Computed values

Formula & Symmetry & Theory & Result \\
\hline
triclinic Tl$_{2}$Cu$_{3}$(SeO$_{3}$)$_{6}$ & P$\bar{1}$ & DFT-r2SCAN & 24 component of the elastic stiffness tensor in Voigt notation -0.5 GPa; 25 component of the elastic stiffness tensor in Voigt notation -0.4 GPa; 26 component of the elastic stiffness tensor in Voigt notation 14.9 GPa; 34 component of the elastic stiffness tensor in Voigt notation -4.4 GPa; 35 component of the elastic stiffness tensor in Voigt notation -4.6 GPa; 36 component of the elastic stiffness tensor in Voigt notation 9.5 GPa \\
Ge7Si9 & P1 & DFT-r2SCAN & 44 component of the elastic stiffness tensor in Voigt notation 57.9 GPa; 55 component of the elastic stiffness tensor in Voigt notation 67.2 GPa; 66 component of the elastic stiffness tensor in Voigt notation 57.9 GPa; 14 component of the elastic stiffness tensor in Voigt notation 13.3 GPa; 15 component of the elastic stiffness tensor in Voigt notation 0.0 GPa; 16 component of the elastic stiffness tensor in Voigt notation 0.0 GPa \\
orthorhombic MnFe & Imma & DFT-r2SCAN & 44 component of the elastic stiffness tensor in Voigt notation 116 GPa; 55 component of the elastic stiffness tensor in Voigt notation 135 GPa; 66 component of the elastic stiffness tensor in Voigt notation 40.7 GPa \\
hexagonal ScPd$_{3}$Ga$_{2}$ & P6$_{3}$/mmc & DFT-r2SCAN & 11 component of the elastic stiffness tensor in Voigt notation 240 GPa; 12 component of the elastic stiffness tensor in Voigt notation 119 GPa; 13 component of the elastic stiffness tensor in Voigt notation 99.5 GPa; 33 component of the elastic stiffness tensor in Voigt notation 167 GPa; 44 component of the elastic stiffness tensor in Voigt notation 49.6 GPa \\
rhombohedral Rb$_{4}$PbBr$_{6}$ & R$\bar{3}$c & r2SCAN+rVV10 & 11 component of the elastic stiffness tensor in Voigt notation 24.5 GPa; 12 component of the elastic stiffness tensor in Voigt notation 10.6 GPa; 13 component of the elastic stiffness tensor in Voigt notation 10.3 GPa; 33 component of the elastic stiffness tensor in Voigt notation 28.4 GPa; 44 component of the elastic stiffness tensor in Voigt notation 10.9 GPa; 14 component of the elastic stiffness tensor in Voigt notation 0.8 GPa \\
rhombohedral CaSc(BO$_{3}$)$_{2}$ & R$\bar{3}$ & DFT-r2SCAN & 11 component of the elastic stiffness tensor in Voigt notation 219 GPa; 12 component of the elastic stiffness tensor in Voigt notation 86.9 GPa; 13 component of the elastic stiffness tensor in Voigt notation 77.1 GPa; 33 component of the elastic stiffness tensor in Voigt notation 122 GPa; 44 component of the elastic stiffness tensor in Voigt notation 45.3 GPa; 14 component of the elastic stiffness tensor in Voigt notation 21.2 GPa \\
monoclinic TcSO$_{6}$F & P2$_{1}$/c & r2SCAN+rVV10 & 46 component of the elastic stiffness tensor in Voigt notation 1.3 GPa \\
monoclinic Y$_{2}$RhCu & P2$_{1}$/m & DFT-r2SCAN & 11 component of the elastic stiffness tensor in Voigt notation 112 GPa; 12 component of the elastic stiffness tensor in Voigt notation 82.3 GPa; 13 component of the elastic stiffness tensor in Voigt notation 51.8 GPa; 22 component of the elastic stiffness tensor in Voigt notation 111 GPa; 23 component of the elastic stiffness tensor in Voigt notation 80.6 GPa; 33 component of the elastic stiffness tensor in Voigt notation 107 GPa \\
L12 Ni3Pd & Pm-3m & DFT-r2SCAN & 11 component of the elastic stiffness tensor in Voigt notation 287 GPa; 12 component of the elastic stiffness tensor in Voigt notation 165 GPa; 44 component of the elastic stiffness tensor in Voigt notation 113 GPa \\
trigonal LaMg$_{3}$Al$_{8}$ & P3m1 & DFT-r2SCAN & 11 component of the elastic stiffness tensor in Voigt notation 107 GPa; 12 component of the elastic stiffness tensor in Voigt notation 49.5 GPa; 13 component of the elastic stiffness tensor in Voigt notation 46.3 GPa; 33 component of the elastic stiffness tensor in Voigt notation 116 GPa; 44 component of the elastic stiffness tensor in Voigt notation 36.8 GPa; 14 component of the elastic stiffness tensor in Voigt notation 3.2 GPa \\
RbGdP4O12 & P21/c & DFT-r2SCAN & 46 component of the elastic stiffness tensor in Voigt notation -16.1 GPa \\
Ag5Sb & C2/m & DFT-r2SCAN & 11 component of the elastic stiffness tensor in Voigt notation 118 GPa; 12 component of the elastic stiffness tensor in Voigt notation 77.6 GPa; 13 component of the elastic stiffness tensor in Voigt notation 68.9 GPa; 22 component of the elastic stiffness tensor in Voigt notation 105 GPa; 23 component of the elastic stiffness tensor in Voigt notation 73.7 GPa; 33 component of the elastic stiffness tensor in Voigt notation 133 GPa \\